[r2SCAN, of the electrons alone, at long wavelengths] PbGeSe2 (space group R3m): optical birefringence = 0.100, refraction index = 4.796
[r2SCAN, of the electrons alone, at long wavelengths] KAuSe (space group Pmma): optical birefringence = 0.767, refraction index = 2.162
[r2SCAN, of the electrons alone, at long wavelengths] RbIBr2 (space group C2/m): optical birefringence = 1.014, refraction index = 2.019
[r2SCAN, of the electrons alone] cubic CsSrCl3 (space group Pm-3m): optical birefringence = 0.000, refraction index = 1.575
[r2SCAN, of the electrons alone, at long wavelengths] LiBiCl4 (space group P2/c): optical birefringence = 0.131, refraction index = 1.962
[r2SCAN, of the electrons alone, at long wavelengths] NaAsS2 (space group C2/c): optical birefringence = 0.999, refraction index = 2.594
[HSE06, of the electrons alone, at long wavelengths] L-Mg2NF: optical birefringence = 0.050, refraction index = 1.828
[r2SCAN, of the electrons alone, at long wavelengths] LaTeCl (space group Pnma): optical birefringence = 0.114, refraction index = 2.720
[r2SCAN, of the electrons alone] PbI2 (space group P-62m): optical birefringence = 0.069, refraction index = 2.903 [measured: PbI2 (P-3m1): refractive index = 2.7]
[r2SCAN, of the electrons alone, at long wavelengths] Rb2SnBr2Cl2 (space group I4/mmm): optical birefringence = 0.232, refraction index = 1.960
[r2SCAN, of the electrons alone, at long wavelengths] BiB3S6 (space group P-6c2): optical birefringence = 0.141, refraction index = 2.391
[r2SCAN, of the electrons alone] KLiSe (space group P4/nmm): optical birefringence = 0.040, refraction index = 1.929
[r2SCAN, of the electrons alone, at long wavelengths] Er3CuSiS7 (space group P63): optical birefringence = 0.056, refraction index = 2.642
[HSE06, of the electrons alone, at long wavelengths] Zr(BO3)F (space group Pmma): optical birefringence = 0.330, refraction index = 1.693
[r2SCAN, of the electrons alone, at long wavelengths] Rb3NbTe4 (space group Pnma): optical birefringence = 0.091, refraction index = 2.230
[r2SCAN, of the electrons alone, at long wavelengths] LiSrLaSe3 (space group Imm2): optical birefringence = 0.088, refraction index = 2.334
[r2SCAN, of the electrons alone, at long wavelengths] TlF (space group Pmmn): optical birefringence = 0.146, refraction index = 2.078 [measured: TlF (Pbcm): refractive index = 2.055 (at 589 nm)]
[r2SCAN, of the electrons alone] PbAl2Te4 (space group I422): optical birefringence = 0.048, refraction index = 3.301
[HSE06, of the electrons alone, at long wavelengths] ZnSeO3 (space group Pnma): optical birefringence = 0.132, refraction index = 1.965
[HSE06, of the electrons alone, at long wavelengths] Cs2KBiF6 (space group Fm-3m): optical birefringence = 0.000, refraction index = 1.480
[r2SCAN, of the electrons alone, at long wavelengths] K2SnSi2O7 (space group R-3): optical birefringence = 0.004, refraction index = 1.666
[r2SCAN, of the electrons alone, at long wavelengths] Ba3WO5Cl2 (space group Amm2): optical birefringence = 0.083, refraction index = 1.841
[r2SCAN, of the electrons alone] Ra2SrI6 (space group Immm): optical birefringence = 0.004, refraction index = 1.879
[r2SCAN, of the electrons alone, at long wavelengths] LiRaF3 (space group Pm-3m): optical birefringence = 0.000, refraction index = 1.601
[HSE06, of the electrons alone, at long wavelengths] tetragonal PbSnF4: optical birefringence = 0.058, refraction index = 1.801
[HSE06, of the electrons alone, at long wavelengths] K2Ti(BO3)2 (space group R-3m): optical birefringence = 0.230, refraction index = 1.801
[r2SCAN, of the electrons alone] InGa3O6 (space group Cm): optical birefringence = 0.041, refraction index = 1.962
[r2SCAN, of the electrons alone, at long wavelengths] NaSnBr3 (space group R3c): optical birefringence = 0.001, refraction index = 2.033
[r2SCAN, of the electrons alone] Hg(SCN)Cl (space group Pnma): optical birefringence = 0.409, refraction index = 1.949
[r2SCAN, of the electrons alone] Cs2TlBiCl6 (space group Fm-3m): optical birefringence = 0.000, refraction index = 1.909
[r2SCAN, of the electrons alone, at long wavelengths] NbO2Cl (space group P21/m): optical birefringence = 0.074, refraction index = 2.004
[r2SCAN, of the electrons alone] BaZnB2O5 (space group C2): optical birefringence = 0.119, refraction index = 1.706